First-principles data

Within PBEsol on HSE06 geometries, a complex of phosphorus substituting for nitrogen and boron substituting for gallium (P_N–B_Ga) in wurtzite gallium mononitride (charge +1, spin 1/2, about Cs symmetry, nucleus: Ga with 3 N at 1.92 to 1.93 Å and 1 P at 2.25 Å, 2.25 Å from the atom with the most spin, mean of 2 alike) (remark: this charge is never the stable one; the isotropic part lacks core polarization) is found to have an isotropic ⁶⁹Ga hyperfine coupling a of -23.2 MHz and an axial ⁶⁹Ga hyperfine coupling b (A∥ = a + 2b) of 3.14 MHz. Within PBEsol on HSE06 geometries, a complex of sulfur substituting for oxygen and lithium substituting for gallium (S_O–Li_Ga) in β-gallia [C2/m, #12] (charge -1, spin 1/2, on the Ga site with 4 O at a mean 1.84 Å and the O site with 3 Ga at a mean 1.91 Å, about Cs symmetry, nucleus: Ga with 4 O at 1.79 to 1.88 Å, 3.36 Å from the atom with the most spin, mean of 2 alike) (remark: this charge is never the stable one; the isotropic part lacks core polarization) is found to have an isotropic ⁶⁹Ga hyperfine coupling a of -13.8 MHz and an axial ⁶⁹Ga hyperfine coupling b (A∥ = a + 2b) of 0.45 MHz.